When cubic NS2 (Im-3) is calculated with BEEF-vdW, the K0 is 6 GPa.
When Au7Li (I4/mmm) is calculated with DFT-PBEsol, the K0 is 150 GPa.